YReCo in Imma by a learned potential, quasi-harmonic to first order, on a structure that the potential relaxed and DFT didn't => coefficient of linear thermal expansion parallel to c at 300 K (machine learning force field) 5.7 ×10⁻⁶ K⁻¹
LaSe in No. 225 by a learned potential, quasi-harmonic to first order, on a structure that the potential relaxed and DFT didn't => coefficient of linear thermal expansion parallel to c at 300 K (machine learning force field) 10.4 ×10⁻⁶ K⁻¹